[ωB97M-V/SMD//B3LYP-D4] the transition state in the aqueous oxidation of the Si-Si bond of SiH2(SiH3)-SiH3 (a cluster model of silicon) by HOCl, 3 further explicit waters, etchant at 1 mol/L, one-step oxidation; at this point: 2 Si-O bonds form, Si-Si breaks, O-Cl breaks and 2 H transfers: Si-Si Wiberg bond order (bond to the leaving group) = 0.79, intrinsic atomic orbital charge on the central Si = 0.15 e, intrinsic atomic orbital charge on the leaving Si = 0.60 e, Si-O Wiberg bond order (forming bond) = 0.11
[r2SCAN+rVV10//rev-vdW-DF2] the reaction Rh(hfac)(CO)* → Rh(hfac)* + CO* on Rh(211), hfac: hexafluoroacetylacetonate (remark: the same calculation in rev-vdW-DF2 missed its lab check; the slab's lower magnetic state isn't used): activation barrier from the adsorbed reactant = 0.14 eV
[r²SCAN] a-InGaZnO (In:Ga:Zn = 1:3:6), Zn atom (bonded to 3 O; to 4 O without the defect; 2.29 Å from the defect) at an O vacancy holding one H (charge -1; as H on metal; the missing O was bonded to 1 In, 1 Ga and 2 Zn; nearest metals Ga at 1.9 Å, Zn at 2.0 Å, Zn at 2.3 Å, In at 2.9 Å and Zn at 3.5 Å) (remark: such values missed their lab check; a learned potential made the glass; it may ionize in a larger cell; metals trap two of the electrons, and in HSE06 such forms are almost never as stable as charge +1): quadrupole coupling C_Q of ⁶⁷Zn = 49.0 MHz, field-gradient asymmetry η = 0.46
[rev-vdW-DF2] an adlayer of SiCl on Si-terminated MnP-type RhSi(011) (axes b < a < c), 1.58 nm² cell (remark: not checked against measurements; at best metastable in rev-vdW-DF2): mean formation energy per adsorbate (11.4 per nm², against SiH4(g), HCl(g) and H2(g)) = -1.13 eV